Within transition-state theory on r2SCAN+rVV10, the reaction PH3 → PH2* + H* (opening one of the surface's Si-Si bonds) on Si(100)-(2×1) with H-Si-Si-H surface dimers (one H per dimer atom) (lateral cell area 1.18 nm², under 10 Pa of gas) (remark: this method missed its lab check on sticking probabilities; the product can fall back, so it assumes a further step that takes 1 s) is found to have a log10 of the net turnover frequency in s⁻¹ at 150 °C, neglecting competing reactions of -14.9, a log10 of the net turnover frequency in s⁻¹ at 250 °C, neglecting competing reactions of -11.8, a log10 of the net turnover frequency in s⁻¹ at 350 °C, neglecting competing reactions of -9.7 and a log10 of the net turnover frequency in s⁻¹ at 450 °C, neglecting competing reactions of -9.2.
The reaction Ru(EtCp)2 → C14H17Ru* + H* (by C-H scission; Ru(EtCp)2 = bis(ethylcyclopentadienyl)ruthenium) at a full inhibitor layer of trichloro(propyl)silane (bound by Si(nPr)Cl3 → SiC3H7Cl* + 2 Cl*; 1.3 per nm²), less one molecule per cell, on clean ruthenium (0001) surface (lateral cell area 1.57 nm², under 10 Pa of gas) was studied in transition-state theory on rev-vdW-DF2//r2SCAN+rVV10 (remark: not checked against measurements; assumes that the H is carried off; with estimated vibrations), where its log10 of the net turnover frequency in s⁻¹ at 150 °C, neglecting competing reactions equals 4.2, its log10 of the net turnover frequency in s⁻¹ at 250 °C, neglecting competing reactions equals 4.1 and its log10 of the net turnover frequency in s⁻¹ at 350 °C, neglecting competing reactions equals 4.1.